Simulation summary

1. Cu2VTe3 [C2/m]: DFT-r2SCAN states at the Fermi level per eV per atom of its element (Cu 3d) 0.14, states at the Fermi level per eV per atom of its element (V 3d) 0.45, states at the Fermi level per eV per atom of its element (Te 5s) 0.007, states at the Fermi level per eV per atom of its element (Te 5p) 0.31
2. Zr4Ta2In3N3 [C2/c]: DFT-r2SCAN states at the Fermi level per eV per atom of its element (Zr 4d) 0.56, states at the Fermi level per eV per atom of its element (Ta 5d) 0.69, states at the Fermi level per eV per atom of its element (In 5s) 0.021, states at the Fermi level per eV per atom of its element (In 5p) 0.14, states at the Fermi level per eV per atom of its element (N 2p) 0.089